Calculated properties

When SiGeAs2O [P21] is calculated with DFT (r2SCAN), the average As-site bond length (3 nearest neighbors) is 2.408 Å.
When LiHAs2O6 [R32] is calculated with PBE+D3(BJ) (remark: doubtful), the average As-site bond length (3 nearest neighbors) is 1.824 Å.